First-principles data

Compound & System & Method & Mean bond length from Ta to hydroxide [Å] & Mean bond length from Ta to water [Å] & Mean number of hydrogen bonds donated to the outer waters & Mean number of hydrogen bonds accepted from the outer waters \\
\hline
aqueous [Ta(OH)3(H2O)3]²⁺ & octahedral, singlet & B3LYP-D4/C-PCM with 12 explicit outer waters & 1.885 & 2.160 & 8.5 & 0.5 \\